First-principles data

(101) surface of α-cristobalite SiO$_{2}$ with 4.9 Q³ silanols/nm², band of the Si-O stretch of OH bonded to Si (mixed with the bend of OH bonded to Si; the lower in wavenumber of 2 such; 2 modes per cell) at the reacting site after the step O-SiH2I* + H2O → O-SiH2(OH)* + HI (earlier: SiH2I2 binds at O-H and loses I as HI), 1.6 nm² per periodic cell by r2SCAN+rVV10 (remark: such values missed their lab check in r2SCAN+rVV10; the product may have lower forms) -> harmonic wavenumber of the band's lowest mode 871 cm-1, harmonic wavenumber of the band's highest mode 898 cm-1, harmonic wavenumber (as seen by a field normal to the surface) 894 cm-1, harmonic wavenumber (as seen by a field parallel to the surface) 887 cm-1